{"formula": "KTl2TcBr8", "sg": "P2/m", "xc": "r2SCAN+rVV10", "first-neighbor distance r(Tc–Br) [Å]": 2.49, "first-neighbor distance r(Tl–Br) [Å]": 2.99, "first-neighbor distance r(K–Br) [Å]": 3.33}